Calculated properties

r²SCAN predicts that Ba₅Y₂Al₂ZrO₁₃ [P6₃/mmc, #194] has an electrons per atom (filled shells, Zr 4d) of 1.9, a band centre from the valence band top (filled shells, Zr 4d) of -2.43 eV, an electrons per atom (filled shells, O 2p) of 5.2 and a band centre from the valence band top (filled shells, O 2p) of -1.54 eV.
r²SCAN gives Ba₃Mg₂Al₇ [R3̄m, #166] an electrons per atom (filled shells, Ba 5p) of 5.9, a band centre from the Fermi level (filled shells, Ba 5p) of -13.60 eV, an electrons per atom (filled shells, Al 3p) of 2.6 and a band centre from the Fermi level (filled shells, Al 3p) of -2.37 eV.
r²SCAN gives Lu2Rh2O7 [Fd-3m] an electrons per atom (filled shells, Lu 5d) of 1.1, a band centre from the Fermi level (filled shells, Lu 5d) of -4.15 eV, an electrons per atom (filled shells, Lu 4f) of 14, a band centre from the Fermi level (filled shells, Lu 4f) of -3.03 eV, an electrons per atom (filled shells, Rh 4d) of 6.9 and a band centre from the Fermi level (filled shells, Rh 4d) of -3.15 eV.
r²SCAN predicts that Zr₆Zn₅Ga [Immm, #71] has an electrons per atom (filled shells, Ga 4p) of 2.7 and a band centre from the Fermi level (filled shells, Ga 4p) of -2.69 eV.
r²SCAN predicts that Tm3Pd4Ge4 [Immm] has an electrons per atom (filled shells, Ge 4p) of 3.0 and a band centre from the Fermi level (filled shells, Ge 4p) of -3.17 eV.
r²SCAN gives BaY₄S₆ [Cmcm, #63] an electrons per atom (filled shells, Ba 5p) of 6.0, a band centre from the Fermi level (filled shells, Ba 5p) of -14.06 eV, an electrons per atom (filled shells, Y 4d) of 2.0, an electrons per atom (filled shells, S 3p) of 4.8 and a band centre from the Fermi level (filled shells, S 3p) of -4.53 eV.
r²SCAN gives Sr2RhZn3Ge4 [P-4m2] an electrons per atom (filled shells, Ge 4p) of 3.5 and a band centre from the Fermi level (filled shells, Ge 4p) of -2.99 eV.
r2SCAN+rVV10 gives Ca₂As [I4/mmm, #139] an electrons per atom (filled shells, As 4s) of 1.8, a band centre from the Fermi level (filled shells, As 4s) of -10.69 eV, an electrons per atom (filled shells, As 4p) of 5.0 and a band centre from the Fermi level (filled shells, As 4p) of -2.63 eV.
r2SCAN+U gives MgCrAs₂O₇ [P2₁/c, #14] an electrons per atom (filled shells, O 2p) of 4.9 and a band centre from the valence band top (filled shells, O 2p) of -4.93 eV.
r²SCAN gives HfZr₂Cu₃Al₃ [Amm2, #38] an electrons per atom (filled shells, Hf 5d) of 3.1, a band centre from the Fermi level (filled shells, Hf 5d) of -2.31 eV, an electrons per atom (filled shells, Zr 4d) of 3.1, a band centre from the Fermi level (filled shells, Zr 4d) of -2.12 eV, an electrons per atom (filled shells, Cu 3d) of 9.6 and a band centre from the Fermi level (filled shells, Cu 3d) of -3.92 eV.
r²SCAN predicts that La₂Pd₆P [R3̄m, #166] has an electrons per atom (filled shells, P 3p) of 3.6 and a band centre from the Fermi level (filled shells, P 3p) of -4.61 eV.
r2SCAN+U predicts that double perovskite La₂MnCrO₆ has an electrons per atom (filled shells, Cr 3d) of 4.1, a band centre from the valence band top (filled shells, Cr 3d) of -2.72 eV, an electrons per atom (filled shells, O 2p) of 4.9 and a band centre from the valence band top (filled shells, O 2p) of -3.65 eV.